{"formula": "Mn3N", "case": "(11-20) film, about 8 Å thick", "xc": "DFT (PBEsol)", "remark": "doubtful", "vacuum work function [eV]": 4.13}